compound, space group, case, method, remark, Seebeck coefficient S at T = 900 K and doping concentration 1e+18 cm⁻³ [uV/K], Seebeck coefficient S at T = 900 K and doping concentration 1e+19 cm⁻³ [uV/K], Seebeck coefficient S at T = 900 K and doping concentration 1e+20 cm⁻³ [uV/K], Seebeck coefficient S at T = 900 K and doping concentration 1e+21 cm⁻³ [uV/K]
Sb2AsS2, C2/m, electrons, r2SCAN + spin-orbit coupling, "The undoped crystal's own electrons and holes change the coefficient by 10 μV/K or more up to 10¹⁸ per cm³ at 600 K and up to 10¹⁹ at 900 K, and the second set's often at heavier doping and lower temperature too. Those values hang on the gap, and on giving electrons and holes the same relaxation time. r2SCAN usually makes a gap too narrow. HSE06 gives these bands a gap of 0.59 eV", -132, -269, -186, -93